| formula | case | theory | remark | eigenvalue of A(³¹P) closest to zero [MHz] | ³¹P principal hyperfine coupling constant (intermediate in magnitude) [MHz] | ³¹P A-tensor principal component of greatest magnitude [MHz] |
|---|---|---|---|---|---|---|
| GaP | Cr_Ga defect, charge 0, spin 3/2, about C3v symmetry, nucleus: P with 4 Ga at 2.35 to 2.36 Å, 5.9 Å from the atom with the most spin, mean of 3 alike | HSE06 | the isotropic part lacks core polarization | 5.89 | 6.09 | 7.12 |